Simulation summary

Calculations on an O atom (bonded to 1 In and 3 Ga; to 3 Ga without the defect; 2.55 Å from the defect) at an O vacancy holding two H (charge 0; as two H on metals; the missing O was bonded to 1 In and 2 Ga; nearest metals Ga at 2.0 Å, In at 2.0 Å, Ga at 2.4 Å, Ga at 3.0 Å and Ga at 3.2 Å) in indium gallium oxide (amorphous, 1 In per 5 Ga) with r2SCAN meta-GGA (remark: such values missed their lab check; a learned potential made the glass) yield a C_Q(¹⁷O) of 1.91 MHz and an asymmetry η_Q of the quadrupole coupling tensor of 0.41.
With HSE06 on r2SCAN geometries, we obtain for an Ni atom inserted into amorphous Ta3N5 (ε_F = E_g/2, referenced to the VBM) (remark: not checked against measurements; a learned potential made the glass) a most stable charge state of 2 e.
Calculations on the gas-phase proton-transfer reaction TaH2(CH3)Cl2 + H2 → TaH3Cl2 + CH4 with transition-state theory with Eckart tunneling on CCSD(T)//ωB97X-D3(BJ) (remark: the same calculation in ωB97M-V missed its lab check on rates; its basis overbinds saddles with such heavy atoms, so the barrier is probably too low) yield a log10 k_HPL at 100 °C (k in cm³/molecule/s) of -21.5, a log10 k_HPL at 200 °C (k in cm³/molecule/s) of -19.6, a log10 k_HPL at 300 °C (k in cm³/molecule/s) of -18.3 and a log10 k_HPL at 400 °C (k in cm³/molecule/s) of -17.3.
With optB88-vdW//rev-vdW-DF2, we obtain for the elementary step AlCl3* → AlCl2* + Cl* on NiAl(110) (Al/Ni termination) precovered with 3.0 ethylcyclopentadienyl (EtCp) per nm² (cell cross-section 1.64 nm^2) (remark: the same calculation in rev-vdW-DF2 missed its lab check on clean surfaces' barriers; it binds differently on the clean surface; the clean surface's cell may differ in width) a ΔE_TS relative to the clean surface (gas-phase reference for both) of 0.37 eV.
Calculations on the etch step F(g) → F (on the site's own C), with the surface's C-C parted (the first reaction of F• near the C-C back bond of (*C)2(*CF)CF) on dimerized diamond(100)-(2×1) surface with a full monolayer of F, one per dimer atom (1.01 nm^2 surface supercell) with transition-state theory on HSE06-D3(BJ)//r2SCAN+rVV10 with a CCSD(T) cluster correction (remark: this method missed its lab check on barriers; another bond may react more easily; semilocal DFT tends to lower or remove radicals' barriers) yield a log10 of the pseudo-first-order rate constant in s⁻¹ per free site, from the gas at 1 Torr and 25 °C of -48.6, a log10 of the pseudo-first-order rate constant in s⁻¹ per free site, from the gas at 1 Torr and 250 °C of -26.1 and a log10 of the pseudo-first-order rate constant in s⁻¹ per free site, from the gas at 1 Torr and 600 °C of -14.2.
Calculations on a Ga atom (bonded to 4 O; 3.94 Å from the defect) at an O vacancy (charge 0; the missing O was bonded to 1 Ga and 3 Zn; nearest metals Zn at 1.4 Å, Zn at 1.8 Å, Zn at 2.1 Å, Ga at 2.2 Å and Ga at 3.5 Å) in gallium zinc oxide (amorphous, 1 Ga per 1 Zn) with HSE06 on r2SCAN geometries (remark: such values missed their lab check; a learned potential made the glass) yield a gallium-71 quadrupolar coupling C_Q of -15.1 MHz.
With r2SCAN meta-GGA, we obtain for ZrN in Fm-3m (in biaxial tension in (110), equal strains in the plane, free along its normal) (remark: past the first instability in r2SCAN) a length of the most stretched Zr–N bond at 10% biaxial strain of 2.522 angstrom, a length of the most stretched Zr–N bond at 12% biaxial strain of 2.568 angstrom, a length of the most stretched Zr–N bond at 14% biaxial strain of 2.614 angstrom, a length of the most stretched Zr–N bond at 16% biaxial strain of 2.660 angstrom, a length of the most stretched Zr–N bond at 18% biaxial strain of 2.706 angstrom and a length of the most stretched Zr–N bond at 20% biaxial strain of 2.752 angstrom.
With r2SCAN meta-GGA, we obtain for a Zn atom (bonded to 4 O; 3.80 Å from the defect) at an O vacancy holding two H (charge +2; as one H on metal and a hydroxyl; the missing O was bonded to 3 Ga; nearest metals Ga at 1.5 Å, Zn at 2.9 Å, Ga at 3.0 Å, Ga at 3.0 Å and Ga at 3.0 Å) in amorphous oxide with a metal composition of In:Ga:Zn = 1:4:1 (remark: such values missed their lab check; a learned potential made the glass; includes a lasting rearrangement of the glass) a ⁶⁷Zn NQCC (C_Q) of -20.9 MHz and an asymmetry η_Q of the quadrupole coupling tensor of 0.15.
Calculations on GaSe monolayer, free-standing, with one top-side Se point vacancy and one Zn atom with HSE06+rVV10 on r2SCAN+rVV10 geometries (remark: the same calculation in r2SCAN+rVV10 missed its lab check; may not be converged; a lower state that displaces an atom of the sheet isn't counted) yield a −ΔE_ads at the most stable site, relative to the free atom of 0.72 eV and an energy of the lowest-energy site referenced to the adatom on the pristine sheet of -0.55 eV.
With PBEsol on r2SCAN geometries, we obtain for amorphous Ni50Zr50 with one Ni atom replaced by Na (site-averaged) (remark: not checked against measurements; a learned potential made the glass; only 1 site gave a value; sites were chosen for an easy hop of the host's atom) a binding energy to a neighboring Ni vacancy (positive = attractive) of 0.16 eV and a vacancy-mediated migration barrier into an adjacent Ni vacancy of 0.13 eV.
With r2SCAN+rVV10, we obtain for the ligand transfer F* + SiBr(CH3)3 → Br* + SiF(CH3)3, which hands Br to a top Ga atom (originally bonded to 3 F and 2 O) on fluorinated β-Ga2O3(010), with 11.6 F per nm² (1.37 nm² cell) (remark: the surface is metastable, as it has a lower form) a bromine-gallium distance in the transition-state geometry, for the bond that forms of 2.41 angstrom, a silicon-fluorine distance in the transition-state geometry, for the bond that forms of 2.02 angstrom, a silicon-bromine distance in the transition-state geometry, for the bond that breaks of 2.71 angstrom, a fluorine-gallium distance in the transition-state geometry, for the bond that breaks of 1.83 angstrom and a lower bound on the magnitude of the transition-state imaginary frequency of 106 1/cm.
With PBEsol ΔSCF on r2SCAN+rVV10 geometries, we obtain for an O atom (in HO2; bonded to O, and to Hf of the surface) of reacted H2O2 (split into HO2 (on Hf) and H (on O)) on bare monoclinic HfO2(001) (coverage 0.95 per nm²) (remark: not checked against measurements; the surface is metastable, as it has a lower form; other products may be lower; less sure, as electrons probably drifted into a level that the hole pulls down) a ΔBE(O 1s) vs. O bonded to H and O in H2O2(g) of -2.94 eV.
Calculations on the band of the C-H stretch of CH3 bonded to C (the higher in wavenumber of 2 such; one mode per cell) at the reacting site after the step AlMe2(OiPr) → AlMe(OiPr)* + Me* on clean Ru(0001) surface (supercell cross-section 1.0 nm²) with r2SCAN+rVV10 (remark: not checked against measurements; the product may have lower forms) yield an IR intensity per cell with the field normal to the surface of 15 km/mol.
Calculations on H3PO4-assisted hydrolysis of the Si-O bond of Si(CH2SiH3)(OH)2-OSiH3 in water (cluster model of a low-k film or silane monolayer) (3 extra explicit H2O, [etchant] = 1 M, associative pathway) with r2SCAN-D4/SMD//B3LYP-D4 (remark: this method missed its lab check) yield a Δ‡G at 25 °C (greatest increase from the reactants or any preceding local minimum) of 90.8 kJ mol⁻¹ and a lg(k/s⁻¹) per bond from Eyring theory at 25 °C and c(etchant) = 1 mol/L of -3.1.
With r2SCAN+rVV10, we obtain for the reaction P-O + CH3OH → P-OCH3 + H-O of one molecule with one P-O bond in Si28B6P4O75 model of BPSG with three B and two P for every 14 Si (attack on P in one PO4 unit, breaking a representative 1.57 Å bond to the O that bridges 1 P and 1 Si at 163°) (remark: the glass is a bond-switching model; the highest of 2 saddles; the H passes by way of another atom; a higher saddle may lie on the way) a calculated E_g(Γ) at the transition state of 4.96 eV.
Calculations on N2H4* decomposition to NH2NH* and H* on the (211) face of rhodium carrying 1.7 acetylacetonate groups per square nanometer (1.78 nm² cell, acac: acetylacetonate) with optB88-vdW//rev-vdW-DF2 (remark: the same calculation in rev-vdW-DF2 missed its lab check on clean surfaces' barriers; any barrier to entering the layer is left out) yield an energy of the activated complex relative to the reactant in the gas phase of -0.94 eV.
Calculations on the gas-phase dissociative ionization e⁻ + AcOnBu → CH3CH2CH2CHOC(O)CH3 + H⁺ + 2 e⁻ (parent molecule: butyl acetate) with CCSD(T)//ωB97X-D3(BJ) yield an E_th (thermochemical, 0 K) of 17.77 eV.
With RPBE//r2SCAN+rVV10, we obtain for the reaction AlCH3(g) + H* → AlH(CH3)* (insertion in a surface bond) at a surface Si atom on H-covered 4H-SiC(11-20) (1.07 nm² cell) (remark: not checked against measurements) an E_act (adsorbed reactants → TS) of 1.13 eV, a saddle-point energy relative to the reactant asymptote of 1.20 eV, a backward energy barrier of 1.81 eV and an overall reaction barrier, taken as the largest uphill energy difference from any earlier to any later state of 1.20 eV.
Calculations on the aqueous cleavage of the W-O bond of WO2(OH)-OWO2OH (a cluster model of WO3) by H3PO4 (2 further explicit waters, etchant at 1 mol/L, a path on which the metal first binds the new group) with PBE0-D3(BJ)/SMD//B3LYP-D4 (remark: this method missed its lab check; the change with temperature is unreliable; the metal has fewer neighbors than in many solids, so may react far more easily than its film; the metal may hold too few waters; ωB97M-V's barriers on metals are below measured ones; forms with a further bridge, which can be much lower, were left out) yield a lg(k/s⁻¹) per bond from Eyring theory at 80 °C and c(etchant) = 1 mol/L of 9.1 and a lg(k/s⁻¹) per bond from Eyring theory at 160 °C and c(etchant) = 1 mol/L of 9.7.
With DFT (PBEsol), we obtain for the band of the Hf-N stretch of N bonded to two C and Hf (3 modes per cell) at the reacting site after the step O-H* + Hf(NEtMe)4 → O-Hf(NEtMe)3* + HNEtMe on Si(100)-2×1 saturated with one OH and one H per dimer (OH groups aligned on one side of the row) (supercell cross-section 1.2 nm²) (remark: not checked against measurements; the product may have lower forms; rough, from few k-points) an IR band intensity per simulation cell (sum over both field directions parallel to the surface) of 91 km/mol.
With HSE06 hybrid DFT, we obtain for a magnesium-for-aluminum substitution in aluminum nitride (spin state with total moment 1 μB for defect charge 0 and 0 μB for defect charge -1) (remark: from an extrapolated curve; such values missed their lab check) an E_rel (q = 0, from the q = -1 geometry) of 0.60 eV and a S_HR in charge state 0, from the geometry of charge state -1 of 9.4.
Calculations on CH3CH2SH on pristine NiO(100) (molecular adsorption, coverage 0.73 nm⁻²) with r2SCAN+rVV10 (remark: no Hubbard U) yield a surface preparation energy (distortion to the adsorption geometry) of 0.10 eV, a deformation energy of the adsorbate of 0.03 eV, an adsorbate-surface interaction energy E_int at the adsorbed geometry of -1.14 eV and a non-local dispersion part of the adsorption energy of -0.33 eV.
With RPBE//rev-vdW-DF2, we obtain for the reaction HF* + O* → OH* + F* on Al/Cu-terminated θ-CuAl2(101) an E_act vs. separately adsorbed reactants of 0.11 eV.
Calculations on a single Ir-for-Ru substitution 4.2 Å under the mixed Al–Ru termination of RuAl(110) with BEEF-vdW on rescaled rev-vdW-DF2 geometries (remark: the same calculation in rev-vdW-DF2 missed its lab check on pure metals) yield a substitution energy E_sub (Ir on the Ru site, elemental solid reference states) of -0.81 eV.
Calculations on a freestanding 0.62 nm (110) film of cobalt monosilicide in P213 (12 layers, Si on both surfaces, cut plane 0.58 Å above the next Co/Si layer, 3.7 N per nm² as an ordered adlayer on the top surface) with PBEsol on rescaled r2SCAN geometries (remark: not checked against measurements) yield an adsorption energy per N atom relative to ½ N2 (negative = bound, no ZPE) of -0.09 eV.
Calculations on a bilayer of GaSe-type GaInS2 (S-In-Ga-S from the bottom) on SnSe2 sliding from AbC AbbA to AbC BccB stacking (stacking order: bottom → top, anions: uppercase, in-plane lattices: strained to match) with DFT-LDA (remark: not checked against measurements) yield a peak interlayer shear stress (out of AbC AbbA stacking) of 383 MPa.
With rev-vdW-DF2, we obtain for the dissociation of adsorbed CH3CH2OH into adsorbed CH3CHOH and H on Ir(111) with 1.9 preadsorbed Cp ligands per nm² (cell cross-section 1.61 nm^2) (remark: the layer has a lower arrangement that the search missed) a C-H bond length in the transition state (breaking bond) of 1.55 angstrom, an absolute value of the transition-state imaginary frequency, frozen slab of 779 1/cm, a net charge on the adsorbate at the saddle point (Bader partitioning) of 0.05 e and a ΔZPE‡ (forward) of -0.15 eV.
With r2SCAN meta-GGA, we obtain for the complex formed by a magnesium-for-gallium substitution and a lithium-for-gallium substitution in gallium nitride (spin state with total moment 2 μB for defect charge +1 and 1 μB for defect charge 0) (remark: the same atoms are lower as another defect; the spin is unsure; such energies were too low in their lab check) a vertical emission energy for recombination of a conduction band electron with the defect in charge state +1 of 1.44 eV and an optical ionization energy (vertical) for hole detrapping from charge +1 of 0.93 eV.
Calculations on an O atom (bonded to 3 In and 1 Zn; 3.31 Å from the defect) at an O vacancy (charge +2; the missing O was bonded to 2 In and 1 Ga; nearest metals In at 2.5 Å, Ga at 2.6 Å, In at 2.6 Å, In at 3.2 Å and In at 3.5 Å) in amorphous oxide with a metal composition of In:Ga:Zn = 4:1:1 with LAK on r2SCAN geometries (remark: such values missed their lab check; a learned potential made the glass; the sign means little, as η is near 1) yield a C_Q(¹⁷O) of 3.12 MHz.
Calculations on the aqueous cleavage of the Sn-O bond of Sn(OH)3-OSi(OH)3 (a cluster model of a silicate of Sn) by HF with H3O⁺ (3 further explicit waters, etchant at 1 mol/L, its parts already together, a path on which the metal first binds the new group) with LC-ωPBE-D3(BJ)/SMD//B3LYP-D4 (remark: this method missed its lab check; the metal has fewer neighbors than in many solids, so may react far more easily than its film; the metal may hold too few waters; ωB97M-V's barriers on metals are below measured ones; forms with a further bridge, which can be much lower, were left out) yield a Δ‡G at 25 °C (greatest increase from the reactants or any preceding local minimum) of 69.9 kJ mol⁻¹.
Calculations on the band of the Zr-O stretch of O bonded to Hf and Zr (mixed with the symmetric Hf-O stretch of O bonded to Hf and Zr; the higher in wavenumber of 2 such; one mode per cell) at the reacting site after the step O-H* + O-HfCl3* → (O)2HfCl2* + HCl (earlier: HfCl4 binds at O-H and loses Cl as HCl) on hydroxylated monoclinic ZrO2(-111), with 4.5 bridging OH per nm² (1.3 nm² cell) with r2SCAN+rVV10 (remark: not checked against measurements; the product may have lower forms) yield an IR intensity per cell with the field normal to the surface of 170 km/mol.
With r2SCAN+rVV10, we obtain for the band of the Si-O stretch of OH bonded to Si (mixed with the bend of OH bonded to Si; motion of the slab's own bonds; the higher in wavenumber of 2 such; one mode per cell) at the reacting site before the step O-SiMe3* + SiH(NMe2)3 → O-SiH(NMe2)2* + SiMe3(NMe2) (earlier: SiMe3(NMe2) binds at O-H and loses NMe2 as HNMe2) on α-cristobalite SiO2(101) with a single-silanol density of 4.9 nm⁻² (supercell cross-section 1.6 nm²) a mean bond length ⟨r⟩ of the stretching bonds of 1.630 angstrom, a longitudinal Cartesian force constant between the bonded atoms of 26.3 eV/Å² and a weight of the assigned motion in the band of 51 %.